Calculated properties

## ordered Hf0.5Zr0.5N in P4/mmm
r²SCAN results
atomic volume: 12 Å³/atom

## InAlAsSb in Pmm2
PET-MAD-S 1.6 (machine-learned potential) results
atomic volume: 29 Å³/atom

## beta-quartz SiO2, +3% biaxial strain parallel to (11-20), zero out-of-plane strain
PBE results
remark: doubtful
energy relative to the unstrained structure: 22.81 meV per atom

## CaRuN2 in R3m, fixed PbRuN2 cell
rev-vdW-DF2 results
density of states within about 0.2 eV of the Fermi energy: 0.360 states/eV per atom
avg. Fermi velocity v_F: 2.455 10⁵ m/s

## Pt3PdSi2 in Amm2, +1% (010) biaxial strain
WC results
density of states within about 0.4 eV of the Fermi energy: 0.186 states/eV per atom

## AgAlO2 in P6_3/mmc
PBE results
⟨ε_∞⟩: 5.832
polarization-averaged long-wavelength refractive index: 2.415
linear birefringence (e-ray index minus o-ray index): -0.155

## SrCd2Ge2 in I4/mmm, on the lattice of SrZn2Ge2
r²SCAN results
average nearest-neighbor distance: 2.655 Å
avg. NN distance at the Cd site (4 neighbors): 2.637 Å

## AlCl3 in C2/m, +2.4% (001) biaxial strain
PBE+D3(BJ) results
conduction-band effective mass: 0.54 m₀